crystal, case, functional, remark, Arrhenius Ea of the reaction from the adsorbed state at 250 °C [eV], log10(ν / s⁻¹) of the reaction out of the adsorbed state at 250 °C, log10[k(250 °C)/s⁻¹] for the adsorbed precursor state reacting, log10 of the reactive sticking coefficient at 250 °C
"Ru (0001), bare", "reaction Ru(PhEt)(Et-chd) → Ru(PhEt)* + Et-chd* (Ru(PhEt)(Et-chd) = (1-ethyl-1,4-cyclohexadiene)(ethylbenzene)ruthenium) at a full inhibitor layer of (dimethylamino)trimethylsilane (bound by SiMe3(NMe2) → SiC5H14N* + ½ H2; 1.9 per nm²), 1.57 nm² cell, gas at 10 Pa", transition-state theory on r2SCAN+rVV10, "not checked against measurements; from a constrained structure, not a true saddle; the inhibitors move aside, over an unknown barrier; with estimated vibrations", 2.24, 15.0, -6.6, -23.5